CsLiPt (P63/mmc, #194) was studied in HSE06 hybrid DFT, where its calculated electronic band gap equals 1.0 eV.

vacancy-ordered double perovskite Cl6PdRb2 (Fm-3m, #225) was studied in HSEsol, where its calculated smallest direct gap equals 2.51 eV, its volumetric mass density equals 3.37 g/cc and its energy above the lowest-energy combination of other phases equals -55 meV/atom.

Tl2Cd2Hf3S9 (C2/m) was studied in r2SCAN+rVV10, where its G-modulus equals 30 GPa and its Young's modulus equals 78 GPa.

Cs2CuF6Mn (P42/mnm, #136) was studied in r2SCAN+U, where its highest magnetic moment on any atom equals 4.04 μ_B, its magnetization equals 0.29 T and its E(lowest non-FM order) − E(FM) equals 13 meV per magnetic atom.

CdTiTeO6 (P21) was studied in r2SCAN meta-GGA, where its net magnetic moment μ equals 0.0 Bohr magnetons per atom.

Within DFT (PBE), Li2SrGeO4 (I-42m) is found to have a volumetric mass density of 4.08 g/cc, an energy above the lowest-energy combination of other phases of -22 meV/atom and a crystal binding energy relative to isolated atoms of 4.86 eV per atom.

Within DFT (PBE), chalcopyrite AgGaS2 is found to have a formation energy from the elements of -0.5 eV per atom. Experiment gives it a formation enthalpy of -302.8 kJ/mol (298 K, EMF).

Within DFT (PBE), La3N3Ni2 (I4/mmm, #139) is found to have a volumetric mass density of 7.02 g/cc, an energy above the lowest-energy combination of other phases of -14 meV/atom, a crystal binding energy relative to isolated atoms of 5.74 eV per atom and a total DOS at the Fermi energy of 0.45 per eV per atom.

Cu5KS3 (Pmma, #51) was studied in r2SCAN+rVV10, where its mean atomic volume equals 17 Å³/atom.

Cs4Si5 (Cm) (no spin) was studied in r2SCAN meta-GGA, where its mean atomic volume equals 42 Å³/atom.

Within r2SCAN meta-GGA, CuGd2KMo4O16 (C2/c, #15) (remark: the magnetic order is undecided) is found to have a net magnetic moment μ of 0.0 Bohr magnetons per atom.

LiNaS (P-62m, #189) was studied in r2SCAN meta-GGA, where its volumetric mass density equals 2.00 g/cc, its energy above the lowest-energy combination of other phases equals 42 meV/atom and its crystal binding energy relative to isolated atoms equals 3.23 eV per atom.

Within r2SCAN meta-GGA, As3Co5La (Cmcm, #63) is found to have a net magnetic moment μ of 0.6 Bohr magnetons per atom.

KMnN2 (Pnma) was studied in r2SCAN meta-GGA, where its formation energy from the elements equals -0.3 eV per atom.

Gd3Ru (Pnma, #62) was studied in r2SCAN meta-GGA, where its mean atomic volume equals 27 Å³/atom.

Ba2ClGaO3 (P4/nmm, #129) was studied in r2SCAN meta-GGA, where its mean atomic volume equals 18 Å³/atom.